Computed values

According to r2SCAN+rVV10, the band of the bend of SiH bonded to three Si (8 modes per cell) at the reacting site after the step Si-H* + MoCl5 → Si-MoCl4* + HCl on (2×1)-reconstructed Si(100) surface with each dimer atom capped by a single H (lateral cell size 1.2 nm²) (remark: the product may have lower forms) has an intensity-weighted harmonic frequency ΣI_iω_i/ΣI_i of 627 cm-1 and a harmonic wavenumber ν̃ of the deuterated analogue (D instead of H) of 463 cm-1.
According to PBEsol at r2SCAN's lattice, As on Si's site next to C on Si's site in α-quartz SiO2 [P3221] (charge +1, C1 symmetry, local vibrational mode: the 2nd highest of 2) (remark: its lab check passed, but had no case like this) has a harmonic vibrational frequency of 1467 cm-1.